Calculated properties

Task: estimate the LAK on r2SCAN geometries result for an O atom (bonded to 2 Ga and 1 Zn; 2.94 Å from the defect) at interstitial H (charge -1; as a hydroxyl; nearest metals Zn at 2.4 Å, Ga at 2.4 Å, Zn at 2.7 Å, In at 3.1 Å and In at 3.3 Å) in a-InGaZnO4 (remark: such values missed their lab check; a learned potential made the glass; metals trap two of the electrons, and in HSE06 such forms are almost never as stable as charge +1; includes a lasting rearrangement of the glass; the sign means little, as η is near 1).
Answer: oxygen-17 quadrupolar coupling C_Q 2.98 MHz